DFT results

triclinic Cs2GeO2Se (P-1) by r2SCAN+rVV10 => density 4.64 g/cm³, energy relative to competing phases 17 meV per atom, E_coh 3.99 eV per atom
Ag3HfF7 (Cm) by r2SCAN+rVV10 => density 6.86 g/cm³, energy relative to competing phases 28 meV per atom, E_coh 4.54 eV per atom
trigonal IrInScO6 (P321) by r²SCAN => density 6.91 g/cm³, energy relative to competing phases 21 meV per atom, E_coh 5.28 eV per atom
Al5Se8 (F-43m) by PBEsol => density 4.57 g/cm³, energy relative to competing phases 55 meV per atom, N(E_F) 0.57 per eV per atom